{"compound": "thallium bismuth selenide", "space_group": "R3̄m, no. 166", "method": "QSGW", "smallest direct gap from quasiparticle self-consistent GW [eV]": 0.72}
{"compound": "OsAl₂ intermetallic", "space_group": "I4/mmm, no. 139", "method": "QSGW", "smallest direct gap from quasiparticle self-consistent GW [eV]": 1.46}
{"compound": "indium tin telluride In₂SnTe", "space_group": "I4̄2d, no. 122", "method": "QSGW", "smallest direct gap from quasiparticle self-consistent GW [eV]": 0.32}